| Crystal | System | Theory | Minimum bond length between Sn and the ligand's phosphoryl O [Å] | Longest ligand Sn–O(phosphoryl) bond distance [Å] | Sn–OOH distance [Å] | Sn–OH₂ distance [Å] |
|---|---|---|---|---|---|---|
| aqueous species Sn(C2H6O7P2)(OH)(H2O)⁻ | distorted seesaw, singlet, ligand bound by 2 phosphoryl O, protonated at alcohol O and phosphoryl O ×2; ligand, in any protonation state: 1-hydroxyethane-1,1-diphosphonate | B3LYP-D4/C-PCM with no outer waters | 2.195 | 2.264 | 2.162 | 2.703 |